Simulation summary

(11-20)-oriented rhombohedral SrCaNCl surface (space group R3m), 7.5 Å film by HISS → E$_{vac}$ − E$_{VBM}$ 3.20 eV
(11-20)-oriented rhombohedral InGa$_2$B$_2$Sb$_5$ surface (space group R3m), 6.1 Å film by r²SCAN → E$_{vac}$ − E$_{VBM}$ 4.21 eV
Ag2HgGeSe4 (space group I-42m), (100) surface, 5.9 Å film by HISS+SOC → E$_{vac}$ − E$_{VBM}$ 6.56 eV
(10-10)-oriented trigonal BaZrNb$_2$O$_8$ surface (space group P-3m1), 5.1 Å film by HSE06 → E$_{vac}$ − E$_{VBM}$ 7.15 eV
(11-20)-oriented hexagonal RbY$_2$TlS$_4$ surface (space group P-6m2), 6.0 Å film by HSE06 → E$_{vac}$ − E$_{VBM}$ 4.55 eV
GeO2 (space group Cc), (010) surface, 13.4 Å film by LDA (remark: doubtful: the cells may differ in a second way, such as a distortion that only some of them made, so their differences needn't come from the stated change) → E$_{vac}$ − E$_{VBM}$ 7.70 eV
LaTeSe₂O (space group P4/nmm), (101) face, 7.9 Å slab by r²SCAN-L → E$_{vac}$ − E$_{VBM}$ 4.18 eV
(010)-oriented orthorhombic In$_2$GaP$_2$Sb surface (space group Imm2), 6.3 Å film by vdW-DF-C09 → E$_{vac}$ − E$_{VBM}$ 4.48 eV
(11-20)-oriented rhombohedral Ge$_9$C surface (space group R3m), 3.9 Å film by HSE06 → E$_{vac}$ − E$_{VBM}$ 5.09 eV
(100)-oriented orthorhombic Ag$_2$SnS$_2$Se surface (space group Cmc2$_1$), 6.1 Å film by vdW-DF3-opt1 → E$_{vac}$ − E$_{VBM}$ 5.96 eV
Si2Se (space group Cmcm), sheet, 2 layers by mTASK → E$_{vac}$ − E$_{VBM}$ 4.88 eV
trigonal ZnRe$_2$O$_8$ (zinc perrhenate) (space group P-3m1), two-dimensional crystal, 2 layers by HSE06+D3(BJ) → E$_{vac}$ − E$_{VBM}$ 10.00 eV